Simulation summary

[HSE06] Pd4VTi [C2/m]: theoretical bandgap energy = 0.0 eV
[r2SCAN] V4InC2As [P-6m2]: theoretical bandgap energy = 0.0 eV
[HSE06] SnZnAg2O4 [Pc]: theoretical bandgap energy = 1.3 eV
[vdW-DF-C09] HgSnS2 [P-3m1]: theoretical bandgap energy = 0.0 eV
[PBEsol+DMFT] Pt2RhTa3 [P4/mmm]: theoretical bandgap energy = 0.0 eV
[PBEsol+DMFT] Ni6SnSe2 [I4mm], (100) surface, 5.5 Å film: theoretical bandgap energy = 0.0 eV
[HISS] Pd2Pt7 [P-31m], (0001) facet, slab thickness = 13.5 Å: theoretical bandgap energy = 0.0 eV
[r2SCAN] TlLi2ICl2 [I-42m]: theoretical bandgap energy = 3.6 eV
[PBEsol] Ni2PtF8, (001) film, about 8 Å thick (on the ordered crystal's own axes) (remark: not the ground state): theoretical bandgap energy = 0.5 eV
[PBEsol] ZnPt2Rh [I4/mmm], (100) facet, slab thickness = 7.7 Å: theoretical bandgap energy = 0.0 eV
[HSE06] ScYAs [P4/nmm], (100) facet, slab thickness = 8.1 Å: theoretical bandgap energy = 0.0 eV
[HSE06] TaCaGe [P4/nmm], (101) facet, slab thickness = 10.8 Å: theoretical bandgap energy = 0.0 eV